Task: estimate the DFT-r2SCAN result for HgCrIO$_6$ (P312).
Answer: E$_f$ -0.93 eV per atom

Task: estimate the DFT-r2SCAN result for Ba$_2$Ag$_5$BiS$_6$ (C2/m).
Answer: b-axis electron effective mass 0.24 m_e and m$_e$* along a 2.0 m_e

Q: What does DFT-r2SCAN give for Pd$_{12}$PtSn$_3$ (P4/mmm)?
A: The Fermi-level DOS including spin-orbit effects is 0.48 per eV per atom.

Q: What does DFT-r2SCAN give for La$_2$PdGa$_3$ (Fmmm)?
A: The volume is 23.5 A^3/atom.

Task: estimate the DFT-r2SCAN result for TiMoCrMn (F$\bar{4}$3m).
Answer: ε$_2$^inter(3 eV) 28 and ε$_2$^inter(5 eV) 13

Q: What does r2SCAN+U give for Cu$_2$OCl$_2$ (Fddd)?
A: The EFG tensor eigenvalue V$_{zz}$ for Cu is -8.49 ×10²¹ V/m², the asymmetry parameter of the electric field gradient at Cu is 0.35, the unsigned quadrupole coupling constant (QCC) of Cu is 45.1 MHz, the Cu NQR frequency ν$_{NQR}$ (highest line) is 23.0 MHz, the EFG tensor eigenvalue V$_{zz}$ for O is -2.69 ×10²¹ V/m² and the asymmetry parameter of the electric field gradient at O is 0.66.

Q: What does DFT-r2SCAN give for Pd$_8$Sn$_2$Te (I4/mmm)?
A: The EFG tensor eigenvalue V$_{zz}$ for Sn is -3.19 ×10²¹ V/m² and the asymmetry parameter of the electric field gradient at Sn is 0.00.

Task: estimate the DFT-r2SCAN result for CaCeY2N4 (P2/m).
Answer: EFG tensor eigenvalue V$_{zz}$ for Ca -0.89 ×10²¹ V/m², asymmetry parameter of the electric field gradient at Ca 0.74, unsigned quadrupole coupling constant (QCC) of Ca 0.876 MHz, Ca NQR frequency ν$_{NQR}$ (highest line) 0.177 MHz, EFG tensor eigenvalue V$_{zz}$ for Ce -12.2 ×10²¹ V/m² and asymmetry parameter of the electric field gradient at Ce 0.03

Task: estimate the DFT-r2SCAN result for Ba$_3$MgIn$_2$ (P4/mmm).
Answer: EFG tensor eigenvalue V$_{zz}$ for Mg 0.25 ×10²¹ V/m², asymmetry parameter of the electric field gradient at Mg 0.00, unsigned quadrupole coupling constant (QCC) of Mg 1.20 MHz, Mg NQR frequency ν$_{NQR}$ (highest line) 0.360 MHz, EFG tensor eigenvalue V$_{zz}$ for In -2.05 ×10²¹ V/m² and asymmetry parameter of the electric field gradient at In 0.00

Q: What does DFT-r2SCAN give for VPt$_6$Zn (P4/mmm)?
A: The N_3d(E$_F$) of V in states/(eV·V atom) is 1.08, the N_5d(E$_F$) of Pt in states/(eV·Pt atom) is 0.79 and the N_3d(E$_F$) of Zn in states/(eV·Zn atom) is 0.006.

Task: estimate the DFT-r2SCAN result for LaMgNi$_2$ (Pnma).
Answer: unscreened Drude plasma energy 2.60 eV, minimum principal-axis bare plasma energy ħω_p,min 2.43 eV, first (lowest) plasmon energy 11.14 eV, plasmonic figure of merit −ε′/ε″ at 633 nm 0.15, solar absorptance α$_s$ (opaque) 39 % and visible light transmittance of a 10 nm film 22 %

Task: estimate the DFT-r2SCAN result for alpha-terbium metaborate.
Answer: 5d orbital population per Tb atom (occupied states) 1.1, centre of gravity of the occupied Tb 5d states with respect to the top of the valence band -3.19 eV, 2p orbital population per B atom (occupied states) 1.1, centre of gravity of the occupied B 2p states with respect to the top of the valence band -5.48 eV, 2p orbital population per O atom (occupied states) 4.9 and centre of gravity of the occupied O 2p states with respect to the top of the valence band -3.23 eV

Task: estimate the r2SCAN+rVV10 result for C$_{22}$H$_{20}$F$_{12}$HgN$_4$P$_2$ (P$\bar{1}$).
Answer: volume 9.6 A^3/atom

Task: estimate the r2SCAN+rVV10 result for BaSr$_2$Au (Cmcm).
Answer: unsigned quadrupole coupling constant (QCC) of Sr 11.6 MHz and Sr NQR frequency ν$_{NQR}$ (highest line) 1.93 MHz

Q: What does r2SCAN+rVV10 give for Rb$_2$TaTe$_3$ (P$\bar{1}$)?
A: The C$_{44}$ is 9.9 GPa, the C$_{55}$ is 5.5 GPa, the C$_{66}$ is 3.3 GPa, the C$_{14}$ is 2.9 GPa, the C$_{15}$ is -1.5 GPa and the C$_{16}$ is -2.9 GPa.

Q: What does r2SCAN+rVV10 give for C$_{16}$H$_{32}$In$_2$N$_4$ (P$\bar{1}$)?
A: The EFG tensor eigenvalue V$_{zz}$ for In is 21.4 ×10²¹ V/m², the asymmetry parameter of the electric field gradient at In is 0.12, the unsigned quadrupole coupling constant (QCC) of In is 399 MHz and the In NQR frequency ν$_{NQR}$ (highest line) is 66.4 MHz.

Task: estimate the r2SCAN+rVV10 result for Sr$_3$Bi$_2$O (Cmcm).
Answer: 6s orbital population per Bi atom (occupied states) 1.9, occupied Bi 6s band center relative to the Fermi level -10.25 eV, 6p orbital population per Bi atom (occupied states) 4.3, occupied Bi 6p band center relative to the Fermi level -1.63 eV, 2p orbital population per O atom (occupied states) 5.4 and occupied O 2p band center relative to the Fermi level -3.16 eV

Q: What does DFT-r2SCAN give for NiRhPd4 (C2/m)?
A: The Fermi-level density of states is 0.90 per eV per atom.

Task: estimate the r2SCAN+rVV10 shifted to the HSE06 gap result for 3R-tantalum(IV) sulfide (R3m).
Answer: calculated absorption edge offset above E$_g$ 0.09 eV, photon energy at which the direct absorption coefficient reaches 10 μm⁻¹ 0.57 eV, direct contribution to the absorption coefficient at 589 nm 10 per μm and η$_{max}$ of an ideal 0.5 μm thick solar cell (direct transitions only) 12.3 %

Task: estimate the DFT-r2SCAN result for CoAgZn$_2$ (P4/mmm).
Answer: ρλ along the worst axis 23.0 ×10⁻¹⁶ Ω m²

Q: What does r2SCAN+rVV10 give for Rb$_4$CuAgP$_2$ (C2/m)?
A: The electron effective mass along a direction 9° from [001] is 0.27 m_e, the b-axis electron effective mass is 0.62 m_e and the m$_e$* (9° from a*) is 0.72 m_e.

Task: estimate the r2SCAN+rVV10 result for Rb$_3$K$_2$InBr$_6$ (C2/m).
Answer: 4p orbital population per Rb atom (occupied states) 6.0, centre of gravity of the occupied Rb 4p states with respect to the top of the valence band -10.08 eV, 3p orbital population per K atom (occupied states) 6.0, centre of gravity of the occupied K 3p states with respect to the top of the valence band -12.76 eV, 5s orbital population per In atom (occupied states) 1.9 and centre of gravity of the occupied In 5s states with respect to the top of the valence band -2.16 eV

Q: What does DFT-r2SCAN give for Y$_3$RuPt$_2$InSn$_2$ (Amm2)?
A: The average interband ε₂ between 800 and 2500 nm is 20.

Q: What does r2SCAN+U shifted to the HSE06 gap give for BiCrTeO$_6$ (P$\bar{3}$1c)?
A: The photon energy at which the direct absorption coefficient reaches 1 μm⁻¹ is 3.78 eV, the calculated absorption edge offset above E$_g$ is 0.11 eV, the photon energy at which the direct absorption coefficient reaches 10 μm⁻¹ is 4.53 eV, the direct contribution to the absorption coefficient at 589 nm is 0.00 per μm and the η$_{max}$ of an ideal 0.5 μm thick solar cell (direct transitions only) is 0.4 %.